DFT results

At the r²SCAN+rVV10 level, AgInI4 [I-4] shows a splitting of the top two valence bands of 0.00 eV.
According to HSE06, CmVO3 [Pnma, #62] has a calculated smallest valence-to-conduction band separation at the same k-point of 2.21 eV and a calculated SOC-corrected band gap of 2.20 eV.
According to r2SCAN, Ca5 Si3 [I4/mcm, #140] has an average net Bader charge per Ca atom of 1.32 e and an average net Bader charge per Si atom of -2.20 e.
According to r²SCAN+rVV10, Pt1 Sr2 [C2/m, #12] has a lightness (L*) of 72, a CIE 1976 a* coordinate of 0.00, a color parameter b* of 14 and a chroma (C*_ab) of 14.